Crystal & Symmetry & Functional & Result \\
\hline
ZnZrF6 & Fm-3m & DFT (r2SCAN) & VB1–VB2 splitting 0.00 eV \\
YScMn$_{2}$Si$_{2}$ & P4mm & DFT (r2SCAN) & average interband dielectric loss factor ε″ over the 800–2500 nm band 25 \\
C18H15NO3 & P-1 & r2SCAN+rVV10 & mean Bader basin volume V$_{Bader}$ of C 10.1 Å^3; mean Bader basin volume V$_{Bader}$ of H 6.1 Å^3; mean Bader basin volume V$_{Bader}$ of O 16.2 Å^3; mean Bader basin volume V$_{Bader}$ of N 12.9 Å^3 \\
Sr4PbO6 & R-3c & DFT (r2SCAN) & electronic band gap at the r2SCAN level without SOC 2.60 eV \\
Ag$_{2}$Se$_{2}$O$_{7}$ & C2/m & DFT (r2SCAN) & silver 4d occupation number per atom 9.9; mean energy of the filled silver 4d states measured from the valence band edge -1.30 eV; selenium 4p occupation number per atom 1.4; mean energy of the filled selenium 4p states measured from the valence band edge -6.73 eV; oxygen 2p occupation number per atom 4.8; mean energy of the filled oxygen 2p states measured from the valence band edge -3.95 eV \\
Y$_{3}$Pt$_{2}$Ga$_{4}$ & C2/m & DFT (r2SCAN) & bare plasma frequency ω$_{pl}$ 2.98 eV; rms band velocity at the Fermi level 4.96 ×10⁵ m/s; product of electrical resistivity ρ and carrier mean free path λ 30.4 ×10⁻¹⁶ Ω m²; min. plasma freq. 2.15 eV; maximum Drude plasma frequency 3.81 eV; resistivity × MFP along the best axis 20.5 ×10⁻¹⁶ Ω m² \\
Ti$_{3}$CrB$_{4}$ & Pm & DFT (r2SCAN) & local magnetic moment on Cr 0.75 μ_B \\
Rh$_{2}$ZnIn$_{2}$ & P4/mbm & DFT (r2SCAN) & nearest-neighbour bond length d(Rh–Zn) 2.50 angstrom; nearest-neighbour bond length d(Rh–In) 2.68 angstrom \\
SrMg$_{2}$In$_{3}$ & P6$_{3}$/mmc & DFT (r2SCAN) & average Sr Bader charge 1.28 e; average Mg Bader charge 1.28 e; average In Bader charge -1.28 e \\
Ba$_{2}$FeS$_{3}$ & Pnma & r2SCAN+rVV10 shifted to the HSE06 gap & computed optical absorption onset relative to E$_{g}$ 0.01 eV; E$_{onset}$ (direct absorption, α = 10/μm) 2.55 eV; optical absorption coefficient for vertical transitions at a wavelength of 589 nm 0.00 per μm; theoretical maximum power conversion efficiency of a 0.5 μm thick solar cell from direct absorption 12.3 % \\
Y$_{5}$ZnS$_{4}$ & I4/m & DFT (r2SCAN) & worst-axis ρ$_{0λ}$ 33.7 ×10⁻¹⁶ Ω m² \\
C$_{13}$H$_{11}$ClF$_{2}$N$_{2}$O$_{3}$ & P$\bar{1}$ & r2SCAN+rVV10 & average volume per atom 10 Å³ per atom \\
La$_{2}$Pd$_{6}$AuB & C2/m & DFT (r2SCAN) & worst-axis ρ$_{0λ}$ 33.5 ×10⁻¹⁶ Ω m² \\
Sr$_{2}$GaO$_{3}$Cl & P4/nmm & r2SCAN shifted to the HSE06 gap & E$_{onset}$ (direct absorption, α = 1/μm) 4.75 eV; computed optical absorption onset relative to E$_{g}$ 0.60 eV; E$_{onset}$ (direct absorption, α = 10/μm) 5.12 eV; optical absorption coefficient for vertical transitions at a wavelength of 589 nm 0.00 per μm; theoretical maximum power conversion efficiency of a 0.5 μm thick solar cell from direct absorption 0.0 % \\
Ba4Ag & P4/nbm & DFT (r2SCAN) & Fermi-level DOS projected onto Ba 5d orbitals (per eV per Ba atom) 1.24; Fermi-level DOS projected onto Ag 4d orbitals (per eV per Ag atom) 0.026 \\
UCr2Tl3Te6 & #12 & r2SCAN+rVV10 & mean Bader basin volume V$_{Bader}$ of Tl 31.2 Å^3; mean Bader basin volume V$_{Bader}$ of Cr 13.3 Å^3; mean Bader basin volume V$_{Bader}$ of U 23.1 Å^3; mean Bader basin volume V$_{Bader}$ of Te 37.2 Å^3 \\